First-principles data

| formula | space group | system | method | remark | computed bandgap energy [eV] |
|---|---|---|---|---|---|
| Zn2HgTe3 | P1 | +2.4% uniaxial strain along [001], other dimensions held | PBEsol | doubtful: the gap is so narrow that the bands may be crossed or inverted | 0.09 |
| MgZn6S6Se | R3m | - | HSE06 | - | 2.75 |
| Rb4BeAsP | R3m | - | DD-RSH-CAM | - | 2.10 |
| Li2CuSbS4 | Pc | +1% biaxial strain in the (001) plane | TASK | - | 1.49 |
| ZrHf2SiC4 | R3m | - | PBEsol | - | 0.00 |
| Y3AsOS2 | C2/m | - | HSE06 | - | 0.33 |
| Sr3Zn6Sn3PbGe2 | Fmm2 | - | r²SCAN | - | 0.00 |
| In2AsP | P4/mmm | +0.75% shear strain between [001] and [110] | LDA | - | 0.00 |
| PtAgCu2 | P2/m | - | vdW-DF3-opt1 | - | 0.00 |
| NaSnBr3 (sodium tin bromide) | P1 | Cm order with 14% unlike pairs | HSE06 | - | 3.55 |
| Mg6SnAl | P4/mmm | on the lattice of Mg6GaAl | HSE06 | - | 0.00 |
| La2BiAs | P4/mmm | - | r2SCAN+rVV10 | - | 0.00 |